Relaxed structures from a DFT study of these cases:
- an S vacancy with added F near the interface of h-BN on monolayer MoS2
- an S vacancy near the interface of h-BN on monolayer MoS2

They can include metastable forms and reference structures, such as a clean host or a free molecule. Learned potentials proposed many of the starting structures, and made any amorphous part.

A periodic cell (B126FMo26N126S51, charge -4, net moment 1 μB), relaxed in r2SCAN+rVV10:
330
Lattice="11.4384 0 0 0 19.8119 0 0 0 16.3476" pbc="T T T"
S 9.281 4.662 1.448
S 1.824 0.806 1.536
S 10.177 1.557 1.511
S 7.108 2.319 1.532
S 4.053 3.094 1.536
S 0.995 3.879 1.456
S 6.224 5.393 1.513
S 3.159 6.156 1.511
S 0.072 6.921 1.512
S 8.421 7.691 1.512
S 5.343 8.446 1.527
S 2.268 9.208 1.533
S 10.623 9.973 1.535
S 7.546 10.736 1.541
S 4.466 11.504 1.544
S 1.382 12.267 1.548
S 9.744 13.032 1.549
S 0.497 15.32 1.548
S 8.862 16.091 1.55
S 4.892 0.072 1.569
S 6.667 13.796 1.554
S 3.581 14.563 1.558
S 5.78 16.843 1.554
S 2.701 17.614 1.565
S 11.066 18.392 1.577
S 7.978 19.15 1.58
Mo 10.632 3.387 2.913
Mo 1.396 5.635 3.044
Mo 9.74 6.401 3.041
Mo 0.089 0.397 3.11
Mo 8.444 1.139 3.116
Mo 5.37 1.846 3.113
Mo 2.267 2.603 3.066
Mo 7.56 4.121 3.052
Mo 4.473 4.89 3.071
Mo 6.667 7.17 3.065
Mo 3.588 7.922 3.075
Mo 0.507 8.689 3.07
Mo 8.865 9.452 3.079
Mo 5.784 10.218 3.084
Mo 2.708 10.986 3.087
Mo 11.061 11.751 3.089
Mo 7.988 12.515 3.094
Mo 4.905 13.284 3.098
Mo 1.817 14.052 3.099
Mo 10.176 14.815 3.1
Mo 7.109 15.576 3.105
Mo 4.021 16.34 3.11
Mo 0.949 17.084 3.102
Mo 9.294 17.852 3.113
Mo 6.204 18.611 3.109
Mo 3.128 19.39 3.124
F 10.043 1.096 4.64
S 4.022 3.124 4.629
S 0.875 3.822 4.576
S 9.349 4.554 4.572
S 6.241 5.39 4.61
S 3.137 6.14 4.622
S 0.063 6.893 4.597
S 8.431 7.656 4.617
S 5.346 8.429 4.623
S 2.263 9.193 4.623
S 10.626 9.956 4.625
S 7.547 10.72 4.631
S 4.465 11.489 4.635
S 1.382 12.255 4.636
S 9.745 13.021 4.64
S 6.668 13.785 4.645
S 3.579 14.55 4.648
S 11.074 18.387 4.63
S 7.969 19.146 4.638
S 4.901 0.079 4.667
S 1.811 0.888 4.691
S 7.144 2.395 4.679
S 0.494 15.312 4.654
S 8.863 16.078 4.659
S 5.783 16.834 4.663
S 2.693 17.603 4.663
B 4.877 0.05 7.946
B 5.695 4.293 7.942
B 3.242 4.765 7.947
N 4.604 5.237 7.933
B 7.329 6.179 7.947
B 4.877 6.652 7.919
B 2.425 7.124 7.935
N 6.239 7.125 7.933
N 3.787 7.597 7.933
B 11.412 7.594 7.945
N 1.336 8.068 7.946
B 8.961 8.067 7.939
B 6.511 8.54 7.943
N 10.323 8.539 7.941
B 1.609 9.483 7.948
B 10.596 9.955 7.93
B 10.596 16.56 7.941
N 9.507 17.503 7.949
N 8.691 0.05 7.981
B 2.425 0.523 7.966
N 6.24 0.521 7.961
N 3.787 0.993 7.965
B 11.413 0.994 7.983
N 1.336 1.466 8.011
B 8.964 1.464 7.982
B 6.513 1.936 7.963
N 10.324 1.937 8
B 4.06 2.408 7.953
N 7.874 2.407 8.008
B 1.607 2.88 7.997
N 5.422 2.879 7.961
N 2.969 3.352 7.98
B 10.596 3.35 8.01
N 0.519 3.823 8.028
B 8.146 3.821 7.994
N 9.507 4.294 8.027
N 7.056 4.765 7.973
B 0.79 5.236 7.988
N 2.152 5.709 7.967
B 9.779 5.707 7.989
N 11.14 6.18 7.993
N 8.69 6.652 7.972
B 4.06 9.012 7.957
N 7.872 9.012 7.952
N 5.422 9.485 7.982
N 2.971 9.956 7.989
N 0.52 10.427 7.954
B 8.144 10.428 7.962
B 5.694 10.899 8.02
N 9.506 10.899 7.953
B 3.244 11.37 8.025
N 7.055 11.371 8.023
B 0.793 11.842 7.972
N 2.155 12.313 8.033
B 9.778 12.314 7.959
B 7.327 12.786 8.026
N 11.141 12.785 7.971
N 8.688 13.257 7.998
B 2.427 13.728 8.034
B 11.414 14.2 7.965
N 1.337 14.671 8.005
B 8.961 14.672 7.974
B 6.51 15.144 8.033
N 10.323 15.143 7.957
B 4.059 15.615 8.038
N 7.871 15.615 8
B 1.609 16.087 7.98
N 5.421 16.086 8.04
N 2.971 16.558 8.01
N 0.52 17.03 7.957
B 8.145 17.031 7.96
B 5.694 17.502 7.98
B 3.242 17.974 7.968
N 7.055 17.973 7.972
B 0.791 18.448 7.955
N 4.604 18.445 7.971
N 2.154 18.918 7.969
B 9.78 18.92 7.954
B 7.33 19.39 7.955
N 11.142 19.39 7.979
N 4.605 11.842 8.072
B 4.877 13.257 8.075
N 6.238 13.729 8.076
N 3.787 14.199 8.082
N 11.414 0.992 11.243
B 1.338 1.464 11.244
N 8.963 1.464 11.24
N 6.512 1.935 11.247
B 10.325 1.935 11.237
N 4.061 2.407 11.248
B 7.874 2.407 11.239
N 1.61 2.879 11.239
B 5.423 2.879 11.245
B 2.971 3.35 11.242
N 10.597 3.351 11.23
B 0.521 3.822 11.233
N 8.146 3.822 11.234
N 5.695 4.294 11.241
B 9.508 4.294 11.231
N 3.244 4.766 11.24
B 7.057 4.765 11.237
N 0.793 5.238 11.233
B 4.606 5.237 11.24
B 2.155 5.709 11.237
N 9.78 5.71 11.232
N 7.329 6.181 11.237
B 11.142 6.181 11.233
N 4.878 6.653 11.241
B 8.691 6.652 11.236
N 2.427 7.125 11.24
B 6.24 7.124 11.241
B 3.789 7.596 11.243
N 11.415 7.597 11.239
B 1.338 8.068 11.242
N 8.963 8.068 11.242
N 6.513 8.539 11.246
B 10.325 8.539 11.243
N 4.061 9.011 11.249
B 7.874 9.011 11.247
N 1.61 9.483 11.25
N 4.878 0.049 11.26
B 8.691 0.049 11.251
N 2.427 0.52 11.254
B 6.24 0.521 11.255
B 3.788 0.992 11.254
B 5.423 9.483 11.251
B 2.972 9.955 11.253
N 10.598 9.955 11.251
B 0.521 10.427 11.254
N 8.147 10.426 11.254
N 5.696 10.898 11.257
B 9.508 10.898 11.256
N 3.244 11.37 11.26
B 7.057 11.37 11.259
N 0.793 11.841 11.261
B 4.606 11.842 11.262
B 2.155 12.313 11.264
N 9.78 12.313 11.263
N 7.33 12.785 11.265
B 11.142 12.785 11.264
N 4.878 13.257 11.268
B 8.691 13.257 11.266
N 2.427 13.729 11.269
B 6.24 13.729 11.268
B 3.789 14.2 11.27
N 11.414 14.2 11.269
B 1.338 14.672 11.27
N 8.963 14.672 11.269
N 6.513 15.144 11.272
B 10.325 15.144 11.269
N 4.061 15.616 11.273
B 7.874 15.616 11.27
N 1.61 16.087 11.271
B 5.423 16.087 11.272
B 2.972 16.559 11.271
N 10.597 16.559 11.268
B 0.521 17.031 11.267
N 8.146 17.031 11.268
N 5.695 17.502 11.27
B 9.508 17.503 11.264
N 3.244 17.974 11.268
B 7.057 17.974 11.265
N 0.793 18.445 11.261
B 4.606 18.446 11.267
B 2.155 18.918 11.261
N 9.78 18.917 11.256
N 7.329 19.389 11.258
B 11.142 19.389 11.252
N 10.326 1.936 14.429
B 10.598 3.35 14.424
N 0.52 3.822 14.423
N 9.509 4.293 14.415
N 8.693 0.05 14.522
B 11.415 0.993 14.489
N 1.338 1.465 14.486
B 8.966 1.464 14.484
B 6.515 1.936 14.54
N 7.876 2.407 14.475
B 1.609 2.88 14.481
N 5.424 2.879 14.538
N 2.971 3.351 14.51
B 8.148 3.821 14.47
B 5.697 4.293 14.542
B 3.243 4.765 14.534
N 7.058 4.764 14.501
B 0.792 5.236 14.474
N 4.606 5.237 14.549
N 2.154 5.709 14.508
B 9.78 5.707 14.47
B 7.33 6.179 14.528
N 11.142 6.179 14.471
N 8.692 6.651 14.5
B 2.427 7.123 14.546
N 6.241 7.124 14.549
B 11.414 7.593 14.535
N 1.338 8.067 14.539
B 8.963 8.066 14.545
B 6.513 8.539 14.547
N 10.325 8.538 14.547
B 4.062 9.011 14.537
N 7.874 9.011 14.54
N 5.424 9.484 14.515
N 2.973 9.955 14.514
B 8.146 10.427 14.544
B 5.695 10.899 14.492
B 3.246 11.37 14.493
N 7.057 11.371 14.493
N 4.606 11.842 14.451
N 2.156 12.313 14.496
B 7.328 12.786 14.504
B 4.878 13.257 14.462
N 8.69 13.257 14.535
B 2.428 13.728 14.507
N 6.239 13.729 14.464
N 3.789 14.199 14.465
N 1.339 14.67 14.541
B 6.511 15.143 14.514
B 4.061 15.614 14.514
N 7.873 15.615 14.545
N 5.422 16.086 14.512
N 2.972 16.557 14.542
N 11.143 19.39 14.527
B 4.879 0.05 14.586
B 2.426 0.522 14.552
N 6.241 0.521 14.561
N 3.789 0.993 14.559
B 4.061 2.408 14.552
B 4.879 6.652 14.563
N 3.789 7.596 14.552
B 1.611 9.482 14.551
B 10.598 9.954 14.572
N 0.522 10.426 14.554
N 9.508 10.898 14.557
B 0.795 11.841 14.55
B 9.78 12.313 14.566
N 11.143 12.784 14.56
B 11.415 14.2 14.575
B 8.963 14.672 14.567
N 10.325 15.143 14.585
B 1.611 16.087 14.567
B 10.598 16.559 14.597
N 0.522 17.03 14.582
B 8.146 17.031 14.578
B 5.695 17.502 14.567
N 9.508 17.503 14.58
B 3.244 17.974 14.576
N 7.057 17.974 14.568
B 0.793 18.447 14.572
N 4.606 18.445 14.574
N 2.155 18.918 14.562
B 9.782 18.919 14.556
B 7.331 19.39 14.568

A periodic cell (B126FMo26N126S51, charge -4, net moment 1 μB), relaxed in r2SCAN+rVV10:
330
Lattice="11.4384 0 0 0 19.8119 0 0 0 16.3476" pbc="T T T"
S 10.889 18.842 1.45
S 4.753 0.594 1.521
S 1.699 1.36 1.451
S 9.994 2.136 1.495
S 3.862 3.651 1.511
S 0.762 4.415 1.517
S 6.058 5.914 1.533
S 8.248 8.201 1.543
S 9.577 13.544 1.545
S 6.494 14.318 1.549
S 3.418 15.079 1.546
S 0.337 15.824 1.524
S 8.688 16.599 1.527
S 5.625 17.381 1.547
S 2.543 18.117 1.519
S 7.805 19.675 1.524
S 6.956 2.856 1.551
S 9.155 5.134 1.559
S 2.96 6.678 1.554
S 11.336 7.435 1.553
S 5.168 8.964 1.555
S 2.09 9.73 1.558
S 10.456 10.489 1.558
S 7.374 11.258 1.555
S 4.293 12.026 1.558
S 1.217 12.785 1.554
Mo 11.348 0.835 2.909
Mo 2.976 0.097 3.049
Mo 0.766 17.62 3.049
Mo 8.297 1.587 3.101
Mo 5.16 2.371 3.07
Mo 2.091 3.129 3.05
Mo 10.519 3.837 3.088
Mo 7.362 4.646 3.092
Mo 4.299 5.407 3.087
Mo 1.204 6.15 3.107
Mo 9.573 6.943 3.088
Mo 6.489 7.683 3.096
Mo 3.411 8.452 3.103
Mo 0.334 9.213 3.104
Mo 8.693 9.978 3.099
Mo 5.612 10.747 3.102
Mo 2.535 11.516 3.103
Mo 10.896 12.279 3.098
Mo 7.819 13.05 3.096
Mo 4.735 13.815 3.099
Mo 1.654 14.578 3.092
Mo 10.017 15.337 3.079
Mo 6.941 16.102 3.09
Mo 3.857 16.866 3.084
Mo 9.143 18.395 3.054
Mo 6.07 19.164 3.097
S 4.714 0.608 4.631
S 1.564 1.363 4.571
F 9.617 2.451 4.629
S 6.923 2.854 4.616
S 3.838 3.628 4.623
S 9.158 5.134 4.61
S 6.051 5.906 4.648
S 2.971 6.665 4.647
S 11.325 7.429 4.65
S 8.247 8.195 4.647
S 5.172 8.96 4.647
S 10.453 10.493 4.644
S 7.378 11.261 4.643
S 4.295 12.03 4.646
S 1.214 12.797 4.643
S 9.58 13.562 4.638
S 6.5 14.325 4.642
S 3.413 15.093 4.639
S 0.328 15.864 4.629
S 8.707 16.626 4.62
S 5.619 17.378 4.636
S 2.518 18.143 4.609
S 10.885 18.983 4.574
S 0.79 4.338 4.674
S 2.091 9.729 4.65
S 7.861 19.648 4.664
N 6.295 0.359 7.938
B 9.019 1.303 7.947
B 6.568 1.775 7.923
N 7.929 2.245 7.939
N 5.476 2.718 7.934
B 8.202 3.66 7.921
B 5.75 4.133 7.919
N 7.112 4.605 7.922
N 4.66 5.077 7.945
B 9.834 5.546 7.938
B 7.384 6.02 7.943
B 0.03 7.434 7.941
B 0.03 14.039 7.939
N 1.392 14.51 7.946
B 8.201 16.869 7.941
B 5.75 17.341 7.932
N 7.112 17.812 7.941
B 7.386 19.228 7.934
B 4.932 19.701 7.947
B 2.48 0.361 8.008
B 0.03 0.832 8.003
N 3.842 0.832 7.993
N 1.391 1.303 8.036
N 10.38 1.774 7.976
B 4.114 2.247 7.962
B 1.663 2.717 8.002
N 3.025 3.189 7.99
B 10.651 3.188 7.963
N 0.574 3.66 8.004
N 9.563 4.132 7.954
B 3.298 4.604 7.955
B 0.847 5.074 7.959
N 2.209 5.548 7.968
N 11.196 6.019 7.952
B 4.933 6.492 7.963
N 8.745 6.492 7.959
B 2.482 6.962 7.956
N 6.295 6.965 7.989
N 3.844 7.436 7.992
N 1.392 7.907 7.959
B 9.017 7.907 7.979
B 6.567 8.379 8.029
N 10.378 8.379 7.972
B 4.117 8.85 8.021
N 7.928 8.851 8.043
B 1.665 9.321 7.969
N 3.027 9.793 8.021
B 10.65 9.793 7.975
N 0.575 10.265 7.973
B 8.199 10.265 8.045
N 9.561 10.737 8.02
B 3.299 11.207 8.019
B 0.847 11.68 7.961
N 2.21 12.151 7.987
B 9.833 12.152 7.987
B 7.382 12.623 8.039
N 11.195 12.623 7.961
B 4.932 13.094 8.025
N 8.743 13.095 8.01
B 2.482 13.566 7.963
N 6.293 13.566 8.034
N 3.843 14.037 7.99
B 9.017 14.51 7.962
B 6.566 14.981 7.971
N 10.379 14.982 7.951
B 4.115 15.454 7.955
N 7.928 15.453 7.963
B 1.664 15.927 7.951
N 5.477 15.925 7.958
N 3.026 16.398 7.962
B 10.652 16.399 7.955
N 0.576 16.87 7.98
N 9.563 17.341 7.97
B 3.298 17.815 7.964
B 0.847 18.286 7.998
N 4.66 18.285 7.955
N 2.209 18.757 8.013
B 9.836 18.757 7.978
N 11.197 19.228 8.022
N 8.747 19.699 7.975
N 5.478 9.322 8.073
B 5.75 10.736 8.075
N 7.111 11.209 8.088
N 4.66 11.679 8.069
N 2.481 0.358 11.233
B 6.293 0.359 11.236
N 0.029 0.83 11.225
B 3.842 0.83 11.236
B 1.391 1.302 11.229
N 9.016 1.302 11.226
N 6.565 1.774 11.235
B 10.378 1.774 11.226
N 4.114 2.245 11.238
B 7.927 2.245 11.231
N 1.663 2.717 11.233
B 5.476 2.717 11.239
B 3.025 3.189 11.239
N 10.65 3.189 11.23
B 0.574 3.66 11.235
N 8.199 3.661 11.236
N 5.748 4.132 11.244
B 9.561 4.132 11.237
N 3.297 4.604 11.247
B 7.11 4.604 11.244
N 0.846 5.076 11.245
B 4.659 5.076 11.25
N 9.834 5.548 11.247
N 10.651 16.397 11.247
B 0.574 16.869 11.244
N 8.2 16.869 11.246
N 5.749 17.34 11.247
B 9.561 17.341 11.241
N 3.298 17.812 11.243
B 7.11 17.812 11.243
N 0.846 18.283 11.235
B 4.659 18.284 11.243
B 2.208 18.756 11.236
N 9.833 18.755 11.232
N 7.382 19.227 11.236
B 11.195 19.227 11.229
N 4.932 19.699 11.238
B 8.744 19.699 11.23
B 2.208 5.547 11.251
N 7.383 6.019 11.253
B 11.195 6.019 11.251
N 4.931 6.491 11.258
B 8.745 6.49 11.254
N 2.48 6.963 11.26
B 6.293 6.962 11.259
N 0.029 7.434 11.26
B 3.842 7.434 11.262
B 1.391 7.906 11.263
N 9.017 7.906 11.262
N 6.566 8.377 11.265
B 10.379 8.377 11.264
N 4.114 8.849 11.268
B 7.928 8.849 11.266
N 1.663 9.321 11.269
B 5.476 9.321 11.268
B 3.025 9.793 11.269
N 10.651 9.793 11.268
B 0.574 10.264 11.269
N 8.2 10.265 11.269
N 5.749 10.736 11.27
B 9.561 10.736 11.268
N 3.297 11.208 11.27
B 7.111 11.208 11.269
N 0.846 11.68 11.269
B 4.659 11.68 11.269
B 2.208 12.151 11.268
N 9.834 12.152 11.267
N 7.383 12.624 11.267
B 11.195 12.623 11.266
N 4.932 13.095 11.267
B 8.744 13.095 11.265
N 2.48 13.567 11.264
B 6.293 13.567 11.264
N 0.029 14.038 11.261
B 3.843 14.039 11.263
B 1.391 14.51 11.259
N 9.017 14.51 11.259
N 6.566 14.982 11.259
B 10.379 14.982 11.256
N 4.115 15.454 11.257
B 7.927 15.454 11.255
N 1.664 15.925 11.252
B 5.476 15.926 11.254
B 3.025 16.397 11.25
B 0.028 0.83 14.419
N 1.389 1.302 14.405
N 10.377 1.772 14.428
N 11.194 19.227 14.42
B 2.478 0.36 14.457
N 6.292 0.358 14.537
N 3.839 0.831 14.487
B 9.017 1.302 14.487
B 6.565 1.773 14.549
B 4.112 2.245 14.52
N 7.927 2.244 14.518
B 1.661 2.716 14.462
N 5.474 2.716 14.548
N 3.022 3.188 14.493
B 10.649 3.187 14.48
N 0.572 3.659 14.47
B 8.199 3.659 14.547
N 9.56 4.13 14.515
B 3.295 4.602 14.546
B 0.844 5.073 14.54
N 2.206 5.546 14.545
N 6.292 6.963 14.531
N 3.842 7.434 14.539
B 9.014 7.906 14.548
B 6.564 8.378 14.503
B 4.114 8.849 14.518
N 7.926 8.85 14.491
N 5.475 9.321 14.467
N 3.025 9.792 14.522
B 8.197 10.264 14.494
B 5.747 10.735 14.467
N 9.558 10.736 14.521
B 3.297 11.207 14.524
N 7.108 11.207 14.453
N 4.658 11.678 14.473
B 9.831 12.151 14.548
B 7.38 12.622 14.495
B 4.93 13.093 14.509
N 8.741 13.094 14.52
N 6.291 13.565 14.496
N 3.841 14.037 14.537
B 6.563 14.98 14.547
N 7.925 15.452 14.546
N 3.023 16.397 14.545
B 10.649 16.398 14.542
N 0.573 16.87 14.514
N 9.561 17.34 14.513
B 3.295 17.814 14.529
B 0.845 18.285 14.471
N 4.657 18.284 14.539
N 2.206 18.756 14.462
B 9.834 18.756 14.482
B 7.383 19.228 14.542
B 4.929 19.7 14.536
N 8.744 19.698 14.485
B 5.747 4.131 14.572
N 7.109 4.603 14.565
N 4.657 5.075 14.559
B 9.832 5.545 14.558
B 7.381 6.018 14.562
N 11.194 6.018 14.556
B 4.931 6.49 14.555
N 8.743 6.491 14.551
B 2.479 6.961 14.57
B 0.027 7.433 14.584
N 1.39 7.905 14.574
N 10.376 8.378 14.561
B 1.663 9.32 14.571
B 10.648 9.793 14.565
N 0.573 10.264 14.569
B 0.845 11.679 14.578
N 2.207 12.15 14.552
N 11.193 12.623 14.574
B 2.479 13.566 14.566
B 0.027 14.038 14.584
N 1.39 14.51 14.575
B 9.014 14.509 14.555
N 10.376 14.982 14.563
B 4.112 15.453 14.561
B 1.661 15.926 14.557
N 5.474 15.924 14.557
B 8.199 16.869 14.554
B 5.747 17.341 14.569
N 7.109 17.812 14.552

A periodic cell (B126FMo26N126S51, charge -4, net moment 1 μB), relaxed in r2SCAN+rVV10:
330
Lattice="11.4384 0 0 0 19.8119 0 0 0 16.3476" pbc="T T T"
S 5.001 0.222 1.523
S 1.942 0.989 1.487
S 10.275 1.748 1.504
S 7.188 2.51 1.493
S 4.132 3.275 1.513
S 1.071 4.051 1.483
S 9.391 4.818 1.493
S 6.322 5.558 1.522
S 3.247 6.32 1.528
S 0.172 7.086 1.537
S 8.525 7.845 1.536
S 5.439 8.581 1.524
S 2.375 9.373 1.546
S 10.733 10.133 1.548
S 9.87 13.18 1.53
S 3.642 14.747 1.502
S 0.593 15.472 1.538
S 8.946 16.21 1.531
S 5.871 16.98 1.537
S 2.792 17.764 1.533
S 11.146 18.488 1.496
S 8.058 19.252 1.499
S 7.65 10.885 1.559
S 4.592 11.662 1.564
S 1.498 12.424 1.552
S 6.747 13.909 1.567
Mo 0.187 0.46 2.995
Mo 8.485 1.219 3.01
Mo 10.748 3.563 2.992
Mo 5.45 2.008 3.067
Mo 2.366 2.769 3.06
Mo 7.64 4.278 3.067
Mo 4.568 5.046 3.076
Mo 1.492 5.796 3.075
Mo 9.845 6.566 3.076
Mo 6.753 7.325 3.087
Mo 3.696 8.084 3.092
Mo 0.613 8.857 3.094
Mo 8.976 9.61 3.097
Mo 5.894 10.313 3.1
Mo 2.818 11.148 3.101
Mo 11.174 11.923 3.1
Mo 8.15 12.663 3.1
Mo 4.908 13.515 3.1
Mo 1.928 14.227 3.098
Mo 10.275 14.954 3.092
Mo 7.196 15.714 3.091
Mo 4.097 16.488 3.09
Mo 1.027 17.258 3.078
Mo 9.383 18.001 3.072
Mo 6.318 18.766 3.077
Mo 3.235 19.547 3.071
F 10.226 1.735 4.495
S 4.998 0.235 4.625
S 1.876 1.006 4.613
S 7.236 2.495 4.616
S 4.125 3.266 4.621
S 1.021 3.996 4.618
S 9.417 4.746 4.609
S 6.329 5.539 4.629
S 3.243 6.299 4.637
S 0.168 7.065 4.63
S 8.528 7.822 4.64
S 2.374 9.363 4.647
S 10.734 10.127 4.647
S 7.652 10.881 4.64
S 4.593 11.661 4.638
S 1.497 12.427 4.649
S 6.75 13.918 4.629
S 0.588 15.492 4.643
S 8.95 16.231 4.637
S 5.877 16.995 4.638
S 2.784 17.781 4.631
S 11.133 18.562 4.615
S 8.095 19.296 4.623
S 5.441 8.567 4.664
S 9.871 13.188 4.666
S 3.641 14.758 4.692
B 4.85 0.002 7.926
B 2.397 0.475 7.949
N 3.759 0.946 7.943
B 4.032 2.361 7.935
N 5.394 2.832 7.949
B 5.667 4.246 7.937
B 3.214 4.718 7.936
N 4.577 5.191 7.931
B 4.849 6.606 7.936
B 2.398 7.077 7.948
B 11.385 7.548 7.948
B 8.933 8.02 7.947
N 10.296 15.096 7.944
B 10.568 16.512 7.934
B 8.117 16.983 7.943
B 5.666 17.454 7.944
B 3.214 17.927 7.939
N 4.577 18.398 7.938
N 8.663 0.002 7.99
N 6.212 0.473 7.953
B 11.385 0.946 7.983
N 1.308 1.418 7.994
B 8.936 1.417 7.988
B 6.485 1.888 7.956
N 10.296 1.889 8.002
N 7.846 2.36 8.004
B 1.579 2.832 7.978
N 2.941 3.304 7.958
B 10.568 3.303 8.002
N 0.49 3.775 8.012
B 8.118 3.774 7.989
N 9.478 4.246 8.02
N 7.028 4.718 7.97
B 0.762 5.189 7.973
N 2.124 5.662 7.957
B 9.75 5.66 7.979
B 7.3 6.133 7.952
N 11.112 6.133 7.98
N 8.661 6.605 7.97
N 6.211 7.078 7.955
N 3.76 7.55 7.962
N 1.309 8.021 7.963
B 6.482 8.494 7.973
N 10.296 8.492 7.95
B 4.032 8.965 7.999
N 7.844 8.965 7.974
B 1.582 9.436 7.982
N 5.394 9.437 8.026
N 2.943 9.908 8.035
B 10.568 9.908 7.95
N 0.493 10.379 7.985
B 8.116 10.381 7.979
B 5.665 10.852 8.047
N 9.478 10.851 7.97
N 7.027 11.324 8.038
B 0.765 11.794 7.996
B 9.751 12.267 7.965
B 7.298 12.739 8.019
N 11.114 12.737 7.98
N 8.66 13.21 7.987
B 2.398 13.68 8.032
B 11.386 14.152 7.96
N 1.309 14.623 7.993
B 8.933 14.625 7.954
B 6.482 15.095 7.996
B 4.031 15.567 8.002
N 7.843 15.568 7.969
B 1.581 16.039 7.961
N 5.393 16.038 7.995
N 2.942 16.511 7.977
N 0.492 16.983 7.95
N 9.479 17.456 7.95
N 7.028 17.926 7.953
B 0.763 18.4 7.951
N 2.125 18.871 7.954
B 9.752 18.872 7.965
B 7.302 19.342 7.951
N 11.113 19.343 7.987
B 3.216 11.323 8.057
N 4.577 11.795 8.095
N 2.126 12.265 8.055
B 4.849 13.209 8.07
N 6.209 13.681 8.056
N 3.759 14.152 8.067
N 4.848 0.001 11.237
B 8.661 0.001 11.231
N 2.397 0.472 11.233
B 6.21 0.473 11.234
B 3.759 0.944 11.234
N 11.385 0.944 11.226
B 1.308 1.416 11.228
N 8.933 1.416 11.225
N 6.482 1.888 11.232
B 10.295 1.888 11.225
N 4.031 2.359 11.234
B 7.844 2.359 11.229
N 1.58 2.831 11.23
B 5.393 2.831 11.234
B 2.941 3.303 11.234
N 10.567 3.303 11.226
B 0.491 3.774 11.23
N 8.116 3.775 11.232
N 5.665 4.246 11.239
B 9.478 4.246 11.232
N 3.214 4.718 11.24
B 7.027 4.718 11.239
N 0.763 5.19 11.238
B 4.576 5.189 11.243
B 2.125 5.661 11.243
N 9.75 5.662 11.24
N 7.299 6.133 11.246
B 11.112 6.133 11.243
B 8.661 6.605 11.247
N 10.567 16.511 11.25
B 0.491 16.983 11.247
N 8.116 16.983 11.248
N 5.665 17.454 11.248
B 9.478 17.455 11.244
N 3.214 17.926 11.245
B 7.027 17.926 11.244
N 0.763 18.397 11.239
B 4.576 18.398 11.243
B 2.125 18.869 11.238
N 9.75 18.869 11.234
N 7.299 19.341 11.236
B 11.112 19.341 11.232
N 4.848 6.605 11.251
N 2.397 7.077 11.252
B 6.21 7.076 11.252
B 3.759 7.548 11.255
N 11.384 7.548 11.253
B 1.308 8.02 11.256
N 8.934 8.02 11.256
N 6.483 8.491 11.259
B 10.295 8.492 11.257
N 4.031 8.963 11.261
B 7.844 8.963 11.26
N 1.58 9.435 11.262
B 5.393 9.435 11.263
B 2.942 9.907 11.264
N 10.567 9.907 11.263
B 0.491 10.379 11.264
N 8.117 10.378 11.265
N 5.665 10.85 11.266
B 9.478 10.85 11.265
N 3.214 11.322 11.267
B 7.027 11.322 11.266
N 0.763 11.794 11.267
B 4.576 11.794 11.267
B 2.125 12.266 11.266
N 9.75 12.265 11.266
N 7.3 12.737 11.266
B 11.112 12.737 11.265
N 4.848 13.209 11.266
B 8.661 13.209 11.264
N 2.397 13.681 11.264
B 6.21 13.681 11.264
B 3.759 14.153 11.263
N 11.384 14.152 11.262
B 1.308 14.624 11.26
N 8.933 14.624 11.26
N 6.482 15.096 11.26
B 10.295 15.096 11.258
N 4.031 15.568 11.258
B 7.844 15.568 11.256
N 1.58 16.039 11.254
B 5.393 16.039 11.255
B 2.942 16.511 11.252
B 11.385 0.944 14.449
B 8.936 1.415 14.444
N 10.296 1.886 14.401
N 7.846 2.357 14.448
B 10.568 3.3 14.431
N 0.49 3.773 14.443
N 9.479 4.244 14.439
N 4.577 11.792 14.442
N 8.663 0 14.468
B 2.397 0.473 14.519
N 6.212 0.471 14.519
N 3.759 0.943 14.529
N 1.308 1.416 14.456
B 6.485 1.886 14.509
B 4.032 2.358 14.536
B 1.579 2.83 14.478
N 5.394 2.829 14.523
N 2.941 3.301 14.512
B 8.118 3.772 14.473
B 5.667 4.244 14.543
B 3.214 4.716 14.547
N 7.029 4.715 14.512
B 0.763 5.187 14.507
N 2.125 5.659 14.534
B 9.751 5.658 14.506
B 7.301 6.13 14.544
N 11.112 6.13 14.513
N 8.662 6.602 14.53
N 3.76 7.548 14.548
B 6.483 8.491 14.545
B 4.033 8.963 14.524
N 7.844 8.963 14.548
B 1.583 9.434 14.545
N 5.394 9.435 14.5
N 2.944 9.906 14.495
N 0.493 10.377 14.547
B 5.666 10.85 14.486
B 3.216 11.321 14.479
N 7.027 11.321 14.497
B 0.766 11.792 14.539
N 2.127 12.263 14.482
B 7.299 12.736 14.516
B 4.849 13.207 14.464
N 8.661 13.207 14.545
B 2.399 13.678 14.498
N 6.21 13.679 14.476
N 3.76 14.15 14.462
N 1.31 14.621 14.53
B 6.482 15.093 14.524
B 4.032 15.565 14.515
N 7.844 15.566 14.546
B 1.581 16.037 14.549
N 5.393 16.037 14.518
N 2.943 16.509 14.53
N 0.492 16.982 14.548
N 9.479 17.454 14.541
N 7.028 17.925 14.539
B 0.763 18.398 14.529
N 2.125 18.869 14.527
B 9.752 18.869 14.504
B 7.302 19.34 14.523
N 11.113 19.341 14.473
B 4.85 0 14.553
N 4.577 5.188 14.559
B 4.849 6.603 14.566
B 2.398 7.075 14.558
N 6.211 7.075 14.552
B 11.385 7.545 14.562
N 1.309 8.018 14.552
B 8.934 8.018 14.567
N 10.296 8.489 14.569
B 10.569 9.905 14.579
B 8.116 10.378 14.551
N 9.479 10.849 14.563
B 9.751 12.264 14.569
N 11.114 12.735 14.554
B 11.386 14.15 14.565
B 8.933 14.623 14.568
N 10.296 15.094 14.575
B 10.569 16.51 14.568
B 8.117 16.981 14.556
B 5.666 17.452 14.554
B 3.214 17.925 14.555
N 4.577 18.396 14.553
